GGA-PBE predicts that a V(Ge)^{0} center in α-germanium telluride (R3m) (32-atom cell, Te-rich) has a defect formation energy of 0.67 eV. GGA-PBEsol gives Al2NP (R3m) a c44 of 45.67 GPa.